When the point defect Si_Bi in hexagonal Bi₂Ge₃O₉ [P6₃/m] (1/4 substitution) is calculated with HISS, the theoretical largest energy gap near the Fermi level is 3.544 eV, the theoretical energy of the lowest unoccupied state relative to the highest occupied state is 3.544 eV, the M_tot per cell is 1 Bohr magnetons and the maximum local spin moment is 0.176 Bohr magnetons.

When the point defect Hf_Mg in post-perovskite magnesium metasilicate (1/12 substitution) is calculated with AM05 (remark: doubtful: it includes the strain energy of another functional's geometry), the ΔE_sub is 3.60 eV.

We ran vdW-DF-C09 on the neutral point defect Va_Si (6-fold site) in trigonal Sc₃Si₅ [P31m] (supercell of 24 atoms) and found that its electronic density of states near the Fermi level (within about 0.4 eV) is 0.376 states/eV per atom.

We ran r²SCAN on tetragonal V₈Pt (101) [I4/mmm] (8.6 Å slab) and found that its average distance from each atom to its closest neighbor is 2.456 Å, its vertical distance between the film's topmost and bottommost nuclei is 7.269 Å and its minimum distance between any two atoms is 2.363 Å.

When monoclinic Ba₂Ca₂ZnCd [Pm] is calculated with vdW-DF-C09 (remark: doubtful: it includes the strain energy of another functional's geometry), the ΔE_mix vs. Cmcm BaCaZn and Cmcm BaCaCd is 7.003 meV per atom.

When tetragonal CaAgCu₄ [I-4m2] is calculated with HSE, the atomic volume is 15.7 A^3/atom.

When NbVS5 [P21/m] is calculated with vdW-DF2, the electronic density of states near the Fermi level (within about 0.4 eV) is 0.423 states/eV per atom.

We ran HSE on a neutral S vacancy (next to 1 Ni) in a sheet of NiTa2S6 (27-atom cell) (remark: doubtful) and found that its M_tot per cell is 2 Bohr magnetons.

When Sb substituting for Te (4-fold site) in CsAlTe2 [C2] (1 in 16) is calculated with GGA-PBEsol, the M_tot per cell is 1 Bohr magnetons and the maximum local spin moment is 0.319 Bohr magnetons.

We ran DFT-LDA on orthorhombic Ti₃ZnAl (110) [Cmcm] (7.6 Å slab) (remark: doubtful: it includes the strain energy of another functional's geometry) and found that its surface energy σ is 2.22 J/m^2.

When orthorhombic YZrCoNiAl [Pmm2] is calculated with r²SCAN, the electronic density of states near the Fermi level (within about 0.4 eV) is 0.878 states/eV per atom.

When the neutral point defect Hᵢ in stillwellite-type strontium borophosphate (supercell of 24 atoms) is calculated with r²SCAN, the M_tot per cell is 1 Bohr magnetons.

When hexagonal Sr₂Pt₃Zn₆ (10-10) [P-62m] (13.3 Å slab) is calculated with SG4, the work function is 3.14 eV.

When Br substituting for Cl in YOCl [R-3m] (1 in 8) is calculated with DD-RSH-CAM, the theoretical largest energy gap near the Fermi level is 7.274 eV and the theoretical energy of the lowest unoccupied state relative to the highest occupied state is 7.274 eV.

We ran HSE on the point defect Fe_Mo in orthorhombic V₆WMo [Amm2] (1/4 substitution) and found that its ΔE_sub is 0.98 eV.

When orthorhombic Al₂B₃As₃Sb₂ (010) [Imm2] (7.5 Å slab) is calculated with GGA-PBEsol (remark: doubtful: the cells may differ in a second way, such as a distortion that only some of them made, so their differences needn't come from the stated change), the surface energy σ is 0.73 J/m^2.